Computed values

crystal, space group, system, method, WF [eV]
TiMo6, Fmmm, "(100) surface, 6.3 Å film", r2SCAN+SOC, 3.79